We ran r²SCAN+rVV10 on cubic Li₂AgSb(110)/rhombohedral CuRhO₂(101̄4) and found that its work of separation is 1.96 J m⁻².
We ran HSE06 + spin-orbit coupling on Cu1 P1 Si1 Zr1 (P4/nmm) and found that its intrinsic Seebeck coefficient at 300 K is -4 uV/K.
We ran DFT (r2SCAN) on La6RuAu2O (P21/c) and found that its modulus of the gold nuclear quadrupole coupling e²Qq/h is 205 MHz and its highest Au NQR frequency is 112 MHz.
We ran DFT (r2SCAN) on Al5 As3 S3 (Pmm2) (remark: signs depend on the cell's orientation) and found that its r51 (electronic contribution) is -1.45 pm/V, its r23 (electronic contribution) is 1.55 pm/V, its r42 (electronic contribution) is 1.47 pm/V, its r13 (electronic contribution) is -1.42 pm/V and its r33 (electronic contribution) is -0.45 pm/V.